DFT results

HISS gives hydrogen interstitial in low-density a-InGaZnO4 with a density of 5.53 g cm⁻³ (realization no. 5 of the 168-atom cell, electron chemical potential at the CBM, atomic reference ½H2) (remark: a learned potential made the glass; the activation energy is too high, to judge by measurements) a lowest formation energy plus long-range migration barrier (charge +1) of 0.70 eV.